First-principles data

1. La₂PdCu₃ (Fmmm), neutral Pd on the La site (PdLa) (next to 8 Cu and 4 Pd), 36-atom cell: PBEsol density of electronic states g(E) within roughly 0.4 eV on either side of the Fermi level 0.590 states/eV per atom
2. Al3In3PAs5 (P1): PET-OMAD-S+D3(BJ) (machine-learned potential) vL (polycrystal) 4.740 km/s, polycrystalline shear wave velocity 2.518 km/s, Debye temperature ΘD from the average sound velocity 289.7 K